Simulation summary

At the Boltzmann equation in the hybrid HSE06 level, BeAl$_{2}$SiN$_{4}$ [Pc, monoclinic] (temperature: 300, grain: 20) shows an average κ$_{L}$ at 300 K (HSE06, BTE) of 119.76 W m-1 K-1, a lowest directional lattice thermal conductivity at 300 K from the Boltzmann transport equation with HSE06 of 106.15 W m-1 K-1, a lattice thermal conductivity anisotropy ratio κ$_{max}$/κ$_{min}$ at 300 K (BTE, HSE06) of 1.21, an average phonon broadening relative to mode frequency at 300 K from the BTE with the HSE06 hybrid functional of 0.21 %, a coherence (tunnelling) conductivity normalised to total κ$_{L}$ at 300 K (HSE06 + BTE) of 0.16 % and a κ$_{l}$,avg (HSE06, T = 300 K, grain size 20 nm) of 16.6 W m-1 K-1. According to Boltzmann equation in the hybrid HSE06, orthorhombic strontium zirconate [Pnma, orthorhombic] (temperature: 600) has an average κ$_{L}$ at 600 K (HSE06, BTE) of 2.21 W m-1 K-1, a lowest directional lattice thermal conductivity at 600 K from the Boltzmann transport equation with HSE06 of 2.17 W m-1 K-1, a lattice thermal conductivity anisotropy ratio κ$_{max}$/κ$_{min}$ at 600 K (BTE, HSE06) of 1.03, an average phonon broadening relative to mode frequency at 600 K from the BTE with the HSE06 hybrid functional of 7.34 % and a coherence (tunnelling) conductivity normalised to total κ$_{L}$ at 600 K (HSE06 + BTE) of 34.30 %. According to MPB, on r2SCAN+rVV10 with the gap of HSE06, chalcopyrite copper gallium telluride has a short-wavelength limit of anomalous group-velocity dispersion in a waveguide of 1040 nm. At the phonons at Γ and the response to a field (r2SCAN) level, AgGaSeS [Cc, monoclinic] shows an ε$_{s}$ (AMSET input) of 9.9 and an effective POP energy of 29 meV. According to Meep, on r2SCAN with the gap of HSE06, LiBaBO$_{3}$ [P2$_{1}$/c, monoclinic] has an efficiency of one zone of a flat lens at a wavelength of 532 nm of 14.1 %. According to r2SCAN, Ga2GeTe [I-42d] has a λ (r2SCAN, 0.1 holes/atom) of 0.45, a logarithmic average frequency of the Eliashberg function α²F(ω) from r2SCAN with 0.1 doped holes per atom of 12.9 meV, an anisotropic T$_{c}$ at a doping of 0.1 holes per atom (r2SCAN) of 0.9 K and a r2SCAN superconducting transition temperature at a doping of 0.1 holes per atom of 0.9 K. According to r2SCAN, Cs$_{4}$IrO$_{4}$ [C2/m, monoclinic] has a magnetic moment of 0.00 μB per atom. According to r2SCAN, inverse perovskite Sc$_{3}$AlC has an energy width of the hyperbolic regime of 0.00 eV, a C*$_{ab}$ of 13, a L* colour parameter of 74, a CIELAB a* of -1, a b* of -13 and a solar absorptance of a flat surface of 53 %.